Computed values

LDA gives monoclinic VSeSH in Pm, #6 (remark: doubtful: it includes the strain energy of another functional's geometry) a formation energy referenced to the R3m phases of VSe2H and VS2H of -1.534 meV/atom.